{"compound": "removal of one chlorine atom from an isolated CHClI2 molecule to leave CHI2", "method": "r2SCAN-D4//ωB97X-D3(BJ)", "remark": "not checked against measurements", "energy required to break the bond at T = 0 K [eV]": 2.94}
{"compound": "gas-phase dissociation HfCl4(NCMe) → HfCl4 + MeCN", "system": "NCMe: acetonitrile", "method": "r2SCAN-D4//ωB97X-D3(BJ)", "remark": "not checked against measurements", "energy required to break the bond at T = 0 K [eV]": 0.73}
{"compound": "gas-phase dissociation Hdmpd → (CH3)2CCHCCH2 + CH3", "system": "parent molecule: 2,4-dimethyl-1,3-pentadiene", "method": "ωB97M-V//ωB97X-D3(BJ)", "remark": "not checked against measurements", "energy required to break the bond at T = 0 K [eV]": 3.67}
{"compound": "gas-phase dissociation AlH(NMe2) → Al(NMe2) + H", "method": "B2GP-PLYP-D3(BJ)//ωB97X-D3(BJ)", "remark": "not checked against measurements", "energy required to break the bond at T = 0 K [eV]": 1.74}
{"compound": "the gas-phase dissociation GaH(NMe2) → GaH + NMe2", "method": "CCSD(T)//ωB97X-D3(BJ)", "remark": "not checked against measurements", "energy required to break the bond at T = 0 K [eV]": 1.69}
{"compound": "bond scission in a free GaCl(OH2) molecule to form GaCl and H2O", "method": "B2GP-PLYP-D3(BJ)//ωB97X-D3(BJ)", "remark": "not checked against measurements", "energy required to break the bond at T = 0 K [eV]": 0.29}
{"compound": "gas-phase dissociation tBuBr → CH3CBr(CH2)CH3 + H", "system": "parent molecule: tert-butyl bromide", "method": "B2GP-PLYP-D3(BJ)//ωB97X-D3(BJ)", "remark": "not checked against measurements", "energy required to break the bond at T = 0 K [eV]": 4.14}
{"compound": "gas-phase dissociation C2H3F → CHF=CH + H", "system": "parent molecule: fluoroethylene", "method": "B2GP-PLYP-D3(BJ)//ωB97X-D3(BJ)", "remark": "not checked against measurements", "energy required to break the bond at T = 0 K [eV]": 4.85}
{"compound": "the gas-phase dissociation AsCl → As + Cl", "method": "B2GP-PLYP-D3(BJ)//ωB97X-D3(BJ)", "remark": "not checked against measurements", "energy required to break the bond at T = 0 K [eV]": 3.08}
{"compound": "the gas-phase dissociation ReO2Cl → ReOCl + O", "method": "r2SCAN-D4//ωB97X-D3(BJ)", "remark": "not checked against measurements", "energy required to break the bond at T = 0 K [eV]": 7.01}
{"compound": "gas-phase dissociation InMe2(O2CH) → InMe2 + O2CH", "method": "r2SCAN-D4//ωB97X-D3(BJ)", "remark": "not checked against measurements", "energy required to break the bond at T = 0 K [eV]": 4.37}
{"compound": "gas-phase dissociation Ru(EtCp)Et(CO)2 → Ru(EtCp)Et(CO) + CO", "method": "PBE0-D3(BJ)//ωB97X-D3(BJ)", "remark": "not checked against measurements", "energy required to break the bond at T = 0 K [eV]": 1.64}
{"compound": "removal of one oxygen atom from an isolated VOF3 molecule to leave VF3", "method": "CCSD(T)//ωB97X-D3(BJ)", "remark": "not checked against measurements; some of this molecule's thresholds have a large triples correction", "energy required to break the bond at T = 0 K [eV]": 5.98}
{"compound": "gas-phase dissociation AlH(NEtMe2) → AlH + NEtMe2", "method": "CCSD(T)//ωB97X-D3(BJ)", "remark": "not checked against measurements", "energy required to break the bond at T = 0 K [eV]": 0.76}
{"compound": "removal of one hydrogen atom from an isolated SbH2I molecule to leave SbHI", "method": "r2SCAN-D4//ωB97X-D3(BJ)", "remark": "not checked against measurements", "energy required to break the bond at T = 0 K [eV]": 2.57}
{"compound": "gas-phase dissociation c-C5F8 → C5F7 (SMILES F[C]1C(F)=C(F)C(F)(F)C1(F)F) + F", "system": "parent molecule: octafluorocyclopentene", "method": "ωB97M-V//ωB97X-D3(BJ)", "remark": "not checked against measurements", "energy required to break the bond at T = 0 K [eV]": 4.55}